| compound | symmetry | system | experiment | functional | remark | result |
|---|---|---|---|---|---|---|
| SiGe7 | P3m1 | - | - | DFT-PBEsol | without LO-TO splitting | highest-frequency Γ mode without LO–TO splitting 392 cm⁻¹ |
| H | I4/mmm | +2.4% uniaxial strain along [001] | H2 (solid, P63/mmc): optical gap 10.9 eV (electronic excitation threshold at zero pressure) | DFT-HSE06 | - | theoretical E_gap 10.40 eV |
| HfSn₂SiO₈ | Cmmm | - | - | DFT-PBEsol | without LO-TO splitting | highest-frequency Γ mode without LO–TO splitting 800 cm⁻¹ |
| PbZrO2Se | P4/mmm | at 20 GPa | - | DFT-PBE | doubtful: the cells may differ in a second way, such as a distortion that only some of them made, so their differences needn't come from the stated change | cell length a 4.035 Å; unit-cell parameter c 5.039 Å; ρ 8.288 g cm⁻³; mean NN distance 2.288 Å; minimum first-shell coordination distance d_min of O 2.014 Å; maximum distance from O to its first-shell neighbors 2.030 Å |
| PtSSe | P3m1 | -2% uniaxial strain along [1-100] | - | PBE+D3(BJ) | - | mean atomic volume 18.3 Å^3/atom |
| Pd₂CuAl | P-6m2 | at 4 GPa | - | DFT (LDA) | - | DOS near E_F (about ±0.2 eV) 0.474 states/eV per atom |
| Sr₂HfSnO₆ | P4/mmm | at 6 GPa | - | DFT-PBEsol | - | cell length a 5.694 Å; unit-cell parameter c 4.049 Å; ρ 7.192 g cm⁻³; mean NN distance 2.181 Å; average of the 6 shortest interatomic distances from the Sn site 2.014 Å |
| Cs₄TiSnCl₁₂ | P4/mmm | at 2 GPa | - | DFT (LDA) | doubtful | directionally averaged hole effective mass (harmonic mean) 1.235 m_0 |
| B2 RbI | - | +1% biaxial strain in the (001) plane | - | DFT-PBEsol | - | E_strain 0.651 meV per atom; avg. in-plane stress (+ = tension) 0.329 GPa |
| L12 PdCu₃ | Pm-3m | - | - | PET-MAD-S 1.6 (machine-learned potential) | - | enthalpy of formation -0.10 eV atom⁻¹ |
| WTeSe | - | sheet, +0.75% biaxial strain in its plane | - | Stillinger-Weber (force field) | - | lowest zone-centre optic mode frequency (negative when imaginary) 96.07 cm⁻¹ |
| Na₂Li₂TeSe₃ | P3m1 | - | - | r2SCAN+D4 | - | CBM effective mass 0.27 m_0 |
| Ag2Ga | P-62m | - | - | DFT-r2SCAN | - | DOS near E_F (about ±0.2 eV) 0.279 states/eV per atom |
| Mn₄Co₄CN | P4/mmm | - | - | DFT-HSE06 | - | maximum spin magnetic moment on a single atom 3.091 μB |
| wurtzite BP | - | - | BP (zincblende, F-43m): band gap 2.1 eV (300 K) | GW (G₀W₀@PBE) | - | theoretical E_gap 1.62 eV |
| WTeMo₂O₁₂ | Cm | -1.5% biaxial strain in the (001) plane | - | DFT-PBEsol | - | theoretical minimum direct energy gap 1.098 eV |